Calculated properties

r²SCAN predicts that a (1 1 0) slab of RbKBrI in P4/mmm (film thickness 3.5 Å) has an average distance from each atom to its closest neighbor of 3.499 angstrom, a film thickness (nucleus to nucleus) of 0.000 angstrom and a shortest interatomic distance of 3.499 angstrom.
GGA-PBEsol predicts that a (0 0 1) slab of YAl in Cmcm (film thickness 6.6 Å) has an average distance from each atom to its closest neighbor of 2.883 angstrom, a film thickness (nucleus to nucleus) of 4.450 angstrom and a shortest interatomic distance of 2.694 angstrom.
GGA-PBEsol predicts that a slab model of the (100) surface of Fr₂SnI₄ (~12 Å thick, indexed on the ordered crystal's axes, outermost I replaced by Br) has an average distance from each atom to its closest neighbor of 3.203 angstrom, a height difference Δz between the highest and lowest atoms of 9.001 angstrom and a nearest-neighbour distance from a substitution site to the rest of the slab of 2.763 angstrom.
r²SCAN gives the (010) surface of Au3InAl in P21/m (8.5 Å film) an average distance from each atom to its closest neighbor of 2.664 angstrom, a film thickness (nucleus to nucleus) of 7.050 angstrom and a shortest interatomic distance of 2.598 angstrom.